Calculated properties

M-phase (P21/c) ZrO2 (010) film with 6 layers of metal ions and vacuum on both sides, 1 × 3 O removed and 1 × 2 N added per 27 Å² of each surface
functional: one-shot HSE06 on r2SCAN+rVV10 orbitals and geometries
remark: not checked against measurements; the k-mesh can miss a band edge
electron affinity (from the bulk band edge, mean of both faces): 3.50 eV

M-phase (P21/c) HfO2 (001) film with 6 layers of metal ions and vacuum on both sides, double-sided NH3 adsorption, 1 per side per 26 Å² cell
functional: r2SCAN+rVV10
remark: not checked against measurements; sensitive to the arrangement of H; the k-mesh can miss a band edge
electron affinity (from the bulk band edge, face with the higher vacuum level): 1.97 eV
electron affinity (from the bulk band edge, face with the lower vacuum level): 1.79 eV

slab model of the orthorhombic Pca21 Hf0.5Zr0.5O2 (010) surface (free-standing, 6 cation layers), c-axis polarization, alternating hafnium and zirconium planes, NH3 uptake of 2 per 27 Å² per side
functional: HSE06 on r2SCAN+rVV10 geometries
remark: not checked against measurements; the lowest empty level may be a vacuum state; sensitive to the arrangement of H; the k-mesh can miss a band edge
electron affinity (mean of both faces): 0.58 eV
calculated band gap (counting any surface states): 4.7 eV

freestanding anatase (I41/amd) TiO2 (112) slab with 6 cation layers, double-sided H2O adsorption, 4 per side per 29 Å² cell
functional: r2SCAN+rVV10
remark: not checked against measurements; some molecules are loosely bound and turn easily; sensitive to the arrangement of H; the k-mesh can miss a band edge
electron affinity (from the bulk band edge, mean of both faces): 4.73 eV

unsupported 5-cation-layer slab model of the (0001) surface of α-Al2O3 (corundum, R-3c), pristine surface, indexed using lattice parameters 4.8, 4.8 and 13.0 Å
functional: one-shot HSE06 on r2SCAN+rVV10 orbitals and geometries
remark: not checked against measurements; the k-mesh can miss a band edge
electron affinity (from the bulk band edge, mean of both faces): -0.52 eV

freestanding ZnO thin film with (100) surfaces and 5 cation layers derived from the Fm-3m rocksalt structure, clean slab
functional: r2SCAN+rVV10
remark: not checked against measurements; the k-mesh can miss a band edge
electron affinity (from the bulk band edge, mean of both faces): 3.73 eV

(10-10) slab in vacuum with 6 cation layers cleaved from bulk wurtzite AlN (space group P6_3mc), lattice relaxed parallel to the surface, original as-cut areas, both faces bare
functional: r2SCAN+rVV10
remark: not checked against measurements; the k-mesh can miss a band edge
electron affinity (from the bulk band edge, mean of both faces): 1.36 eV